First-principles data

La5Si3 on SiGe(001) by r2SCAN with HSE06 band edges -> electron barrier height 0.409 eV, hole barrier height 0.625 eV
InP/Hg0.5Cd0.5S0.9375Se0.0625, pseudomorphic on InP(110) by HSE06 + spin-orbit coupling -> valence band offset ΔEv (positive if lower in Hg0.5Cd0.5S0.9375Se0.0625) 0.321 eV, theoretical bandgap of InP 1.38 eV, theoretical bandgap of Hg0.5Cd0.5S0.9375Se0.0625 1.12 eV
CuAu-I-type MnPt (110)/rhombohedral RbDyO2 (10-14) interface by r2SCAN+rVV10 (remark: this method failed a lab check: work of separation) -> work of separation 1.57 J m⁻²
Fm-3m Al(110) on P4/mmm BaNb4O6(100), fit 4 by r2SCAN+rVV10 -> work of separation 2.01 J m⁻², shortest film–substrate distance 1.88 Å, contact potential across the interface 0.869 eV
Co3InSn2 (P6/mmm) by r²SCAN -> modulus of elasticity in shear 66 GPa, modulus of elasticity in tension 164 GPa
1L-BN/1L-GeH by r2SCAN+rVV10 with HSE06 band edges (remark: this method failed a lab check: barrier for holes) -> valence band offset ΔEv (positive if lower in BN) 1.57 eV
body-centered cubic Ta (110)/half-Heusler YPtSb (110) interface by r2SCAN+rVV10 (remark: this method failed a lab check: work of separation) -> work of separation 3.39 J m⁻²
orthorhombic InI (001)/tetragonal CdAs2 (100) heterojunction by r2SCAN+rVV10 with HSE06 band edges -> valence band offset ΔEv (positive if lower in CdAs2) 0.0121 eV, conduction band offset ΔEc (positive if lower in CdAs2) 0.519 eV
hexagonal WC (10-10)/tetragonal SrS2 (112) interface by r2SCAN+rVV10 -> shortest film–substrate distance 1.78 Å, interfacial dipole 2.35 eV
P63/mmc Hf2S(0001) on Im-3m Fe(100) by r2SCAN+rVV10 -> work of separation 3.93 J m⁻², shortest film–substrate distance 2.56 Å, contact potential across the interface 0.670 eV
B3 BeTe by HSE06 -> theoretical bandgap 2.7 eV; vs lab value: band gap = 2.8 eV
cubic Ir (111)/rhombohedral Bi4Se3 (0001) interface by r2SCAN+rVV10 -> work of separation 1.72 J m⁻², shortest film–substrate distance 2.70 Å, contact potential across the interface 1.13 eV
cubic CeO2 (111)/wurtzite-kesterite Ag2ZnSiS4 (010) interface by r2SCAN+rVV10 -> work of separation 0.792 J m⁻², shortest film–substrate distance 1.94 Å, interfacial dipole -1.03 eV
body-centered cubic K (110)/skutterudite IrSb3 (110) interface by r2SCAN+rVV10 -> shortest film–substrate distance 3.22 Å
cubic InP (110)/TiO2 (110) (P42/mnm) heterojunction by r2SCAN+rVV10 with HSE06 band edges -> valence band offset ΔEv (positive if lower in TiO2) 1.52 eV, conduction band offset ΔEc (positive if lower in TiO2) -0.468 eV
cubic Nb3Ge (110)/cubic PbSe (110) interface by r2SCAN+rVV10 -> shortest film–substrate distance 2.55 Å, interfacial dipole -0.515 eV